Simulation summary

| crystal | symmetry | case | method | remark | result |
|---|---|---|---|---|---|
| α-quartz SiO2 | P3221 | B on Si's site next to B on Si's site, charge -1, C1 symmetry, local vibrational mode: the highest of 3, in a phonon gap | RPBE at r2SCAN's lattice | its lab check passed, but had no case like this | harmonic frequency 891 cm^-1 |
| silicon | - | complex formed by a substitutional Te atom and interstitial O (Te$_{Si}$–O$_{i}$), charge +1, Cs symmetry, local vibrational mode: the 2nd highest of 2, mostly of atoms other than the defect's O | RPBE at r2SCAN's lattice | - | harmonic vibrational frequency (64-site supercell, single k-point) 620 cm^-1 |